Calculated properties

r2SCAN+SOC run on PbSnAg6Ba2 (space group Amm2, #38) (remark: doubtful: it includes the strain energy of another functional's geometry) finished: formation energy referenced to the I4mm phases of BaAg3Sn and BaAg3Pb = -1.165 meV per atom